Simulation summary

Crystal; Space group; System; Theory; Result
AuCu2In; P3m1; on the lattice of AuAg2In; PW91; N(E) within ~0.2 eV of E_F 0.301 states/eV per atom
white tin (Sn); -; (001) biaxial strain, ε = +2.4%; r²SCAN; "N(E) within ~0.2 eV of E_F 0.460 states/eV per atom; mean Fermi speed 13.34 10⁵ m/s; direction-averaged ω_p 9.030 eV; free-carrier plasma energy in the ab plane 9.298 eV; unscreened plasma frequency along c 8.468 eV; direction-averaged ρλ 8.701 10⁻¹⁶ Ω m²"